First-principles data

According to harmonic transition-state theory on RPBE//rev-vdW-DF2, *SiHBr2 → *SiHBr + *Br over Mo(111) (remark: a reactant or product has no intact minimum; further bonds break past the saddle) has a log10 of the forward rate constant in s⁻¹ at 200 °C of 11.3, a log10 of the forward rate constant in s⁻¹ at 300 °C of 11.5 and a log10 of the forward rate constant in s⁻¹ at 400 °C of 11.7. At the harmonic transition-state theory on rev-vdW-DF2 level, CoH* + H* → Co* + H2* over the Al/Co-terminated CoAl (110) surface (remark: this method missed its lab check on barriers; the program warned about an electronic state; probably too high; only an estimate, as no saddle converged) shows a log10 k_fwd (s⁻¹ per site, unit coverages) at 200 °C of 4.5, a log10 k_fwd (s⁻¹ per site, unit coverages) at 300 °C of 6.6, a log10 k_fwd (s⁻¹ per site, unit coverages) at 400 °C of 8.1 and a log10 of the backward rate constant in site⁻¹ s⁻¹ at 300 °C and unit coverages of 12.7.